## LaCo2Ga intermetallic [R-3m, No. 166]
r2SCAN+SOC results
density of states N(E) averaged over approximately EF ± 0.2 eV: 0.616 states/eV per atom
largest local magnetic moment (spin contribution): 1.630 μ_B
maximum absolute site-resolved orbital moment m_orb: 0.057 μ_B

## TaWS2Te2 [P3m1, No. 156]
rev-vdW-DF2 results
density of states N(E) averaged over approximately EF ± 0.2 eV: 0.564 states/eV per atom

## titanium arsenide TiAs [P-6m2, No. 187], under biaxial strain of -1% in the (0001) plane
HSE12s results
density of states N(E) averaged over approximately EF ± 0.2 eV: 0.200 states/eV per atom
spin polarisation of the electronic states near the Fermi level: 23.35 %
largest local magnetic moment (spin contribution): 0.723 μ_B
strain energy per atom: 2.237 meV atom⁻¹
avg. in-plane stress (+ = tension): -2.172 GPa

## Mo2Co2PtNi [P4/mmm]
HLE17 results
density of states N(E) averaged over approximately EF ± 0.2 eV: 0.969 states/eV per atom

## CuPbBi intermetallic [F-43m, No. 216], 3 GPa
HISS results
density of states N(E) averaged over approximately EF ± 0.2 eV: 0.147 states/eV per atom

## Y2Ir2Zn intermetallic [Immm, No. 71]
TPSS results
density of states N(E) averaged over approximately EF ± 0.2 eV: 0.490 states/eV per atom

## palladium silver sulfide Pd5AgS [P4/mmm, No. 123], fixed Pd5AgSe cell
r2SCAN+rVV10 results
remark: doubtful
density of states N(E) averaged over approximately EF ± 0.2 eV: 0.537 states/eV per atom

## LaRu intermetallic [P63/mmc, No. 194]
HSEsol results
remark: doubtful
density of states N(E) averaged over approximately EF ± 0.2 eV: 0.354 states/eV per atom

## MgZrNi2 intermetallic [Fm-3m, No. 225]
r²SCAN results
density of states N(E) averaged over approximately EF ± 0.2 eV: 0.688 states/eV per atom
average electron speed at the Fermi level: 4.850 10⁵ m/s
isotropically averaged Drude plasma energy: 5.345 eV
direction-averaged ρλ: 8.812 10⁻¹⁶ Ω m²

## TiNb2Mo intermetallic [F-43m, No. 216]
DFT-LDA results
density of states N(E) averaged over approximately EF ± 0.2 eV: 1.414 states/eV per atom
average electron speed at the Fermi level: 4.645 10⁵ m/s

## Si2CGe [P63mc, No. 186]
GFN1-xTB (tight binding) results
density of states N(E) averaged over approximately EF ± 0.2 eV: 0.059 states/eV per atom

## B2 VRu [Pm-3m, No. 221]
GGA-PBEsol results
density of states N(E) averaged over approximately EF ± 0.2 eV: 1.613 states/eV per atom
average electron speed at the Fermi level: 3.088 10⁵ m/s

## HfSc2Au [P4/mmm]
HSE results
density of states N(E) averaged over approximately EF ± 0.2 eV: 0.755 states/eV per atom
average electron speed at the Fermi level: 3.524 10⁵ m/s

## Ti4C2GeZn [P-6m2, No. 187]
SCAN results
density of states N(E) averaged over approximately EF ± 0.2 eV: 0.429 states/eV per atom

## PtCuAsS2 [Cmc21, No. 36]
TASK results
density of states N(E) averaged over approximately EF ± 0.2 eV: 0.050 states/eV per atom

## IrPtAl2 [Cmmm]
vdW-DF-cx results
density of states N(E) averaged over approximately EF ± 0.2 eV: 0.236 states/eV per atom
average electron speed at the Fermi level: 9.120 10⁵ m/s

## PdNiIn2 intermetallic [Fm-3m, No. 225]
GGA-PBEsol results
density of states N(E) averaged over approximately EF ± 0.2 eV: 0.400 states/eV per atom
average electron speed at the Fermi level: 8.690 10⁵ m/s
G_Hill: 34.29 GPa
VRH Young's modulus: 94.95 GPa
C11: 157.6 GPa
C12: 127.1 GPa

## Sc3Sb2Se [Immm, No. 71], uniaxial strain ∥ [100]: -3.6%, transverse dimensions constant
r²SCAN results
density of states N(E) averaged over approximately EF ± 0.2 eV: 0.347 states/eV per atom
strain energy per atom: 13.31 meV atom⁻¹
σ (uniaxial, tension positive): -5.193 GPa

## Zr3In intermetallic [Pmmm, No. 47]
WC results
density of states N(E) averaged over approximately EF ± 0.2 eV: 1.167 states/eV per atom

## strontium platinum oxide SrPt3O6 [Cmmm, No. 65]
DFT-LDA results
density of states N(E) averaged over approximately EF ± 0.2 eV: 0.178 states/eV per atom

## LaPt2Cu2 intermetallic [P4/mmm, No. 123]
HSE results
density of states N(E) averaged over approximately EF ± 0.2 eV: 0.297 states/eV per atom

## Ta4W intermetallic [R-3m, No. 166]
OFR2 results
density of states N(E) averaged over approximately EF ± 0.2 eV: 1.042 states/eV per atom

## D022 TaNi3 [I4/mmm, No. 139], under biaxial strain of -2.4% in the (001) plane
BEEF-vdW results
density of states N(E) averaged over approximately EF ± 0.2 eV: 0.378 states/eV per atom
average electron speed at the Fermi level: 4.372 10⁵ m/s
strain energy per atom: 16.44 meV atom⁻¹
avg. in-plane stress (+ = tension): -9.054 GPa

## CaLa2Cd3 intermetallic [P4/mmm, No. 123], fixed CaLa2Zn3 cell
HSE results
density of states N(E) averaged over approximately EF ± 0.2 eV: 0.728 states/eV per atom

## copper zirconium selenide CuZrSe2 [P-3m1, No. 164], fixed LiZrSe2 cell
r2SCAN+D3(BJ) results
density of states N(E) averaged over approximately EF ± 0.2 eV: 0.419 states/eV per atom
average electron speed at the Fermi level: 5.012 10⁵ m/s

## LuInGa intermetallic [P-6m2, No. 187]
BEEF-vdW results
density of states N(E) averaged over approximately EF ± 0.2 eV: 0.446 states/eV per atom
average electron speed at the Fermi level: 5.969 10⁵ m/s

## Nb5Cr intermetallic [Cmmm, No. 65], under biaxial strain of -2.4% in the (010) plane
GGA-PBEsol results
density of states N(E) averaged over approximately EF ± 0.2 eV: 1.282 states/eV per atom
strain energy per atom: 8.085 meV atom⁻¹
avg. in-plane stress (+ = tension): -3.524 GPa

## Mg2Au3Zn3 intermetallic [Amm2, No. 38]
vdW-DF2 results
density of states N(E) averaged over approximately EF ± 0.2 eV: 0.227 states/eV per atom

## hafnium titanium niobium carbide HfTiNbC3 [I4mm, No. 107]
r²SCAN results
density of states N(E) averaged over approximately EF ± 0.2 eV: 0.241 states/eV per atom
isotropically averaged Drude plasma energy: 5.148 eV
in-plane Drude plasma frequency: 5.004 eV
c-axis Drude plasma frequency: 5.424 eV
direction-averaged ρλ: 13.12 10⁻¹⁶ Ω m²
basal-plane resistivity scaling figure of merit (ρ0λ): 13.68 10⁻¹⁶ Ω m²

## 2H-VTe2
r2SCAN-L results
density of states N(E) averaged over approximately EF ± 0.2 eV: 0.177 states/eV per atom
spin polarisation of the electronic states near the Fermi level: 4.11 %
largest local magnetic moment (spin contribution): 1.102 μ_B

## Be5Zr intermetallic [P6/mmm, No. 191]
WC+SOC results
density of states N(E) averaged over approximately EF ± 0.2 eV: 0.292 states/eV per atom

## Mg2NiCu intermetallic [P4/mmm, No. 123]
rMS-RPBEl results
density of states N(E) averaged over approximately EF ± 0.2 eV: 0.467 states/eV per atom
average electron speed at the Fermi level: 6.206 10⁵ m/s